formula; case; theory; remark; result
surface reaction SiHCl3* → SiCl3* + H* over MnP-structured RhSi(011), Si-terminated, axes b < a < c, with a preadsorbed Rh density of 20.2 per nm²; 1.58 nm² of surface per periodic cell; r²SCAN+rVV10//rev-vdW-DF2; "the same calculation in rev-vdW-DF2 missed its lab check on clean surfaces' barriers; an adsorbed state may be short-lived; it may split as it lands; the path may rise further; only an estimate, as no saddle converged; further bonds break past the saddle"; reaction barrier measured from the adsorbed reactant 0.20 eV
β-Si3N4(0001) surface with 6.0 NH2 and 6.0 NH groups per nm²; "etch step (*N)2SiF2 + HCl(g) → (*N)SiClF2 + *NH (HCl breaking the Si-N back bond; once the site has reacted with 1 HF; the site also has a dative bond to *NH2), simulation cell with a 1.50 nm² cross-section parallel to the surface"; transition-state theory on rev-vdW-DF2//r²SCAN+rVV10; "r2SCAN+rVV10 missed its lab check on barriers; a higher saddle may lie on the way; a lower path may exist"; "log10 of the rate per vacant site in s⁻¹ for barrier crossing from the gas phase, 1 Torr and 250 °C -17.4; log10 of the rate per vacant site in s⁻¹ for barrier crossing from the gas phase, 1 Torr and 600 °C -9.6; common logarithm of the elementary-step rate constant in s⁻¹ at 25 °C, referenced to the adsorbed state -35.8; common logarithm of the elementary-step rate constant in s⁻¹ at 250 °C, referenced to the adsorbed state -15.1; common logarithm of the elementary-step rate constant in s⁻¹ at 600 °C, referenced to the adsorbed state -4.0"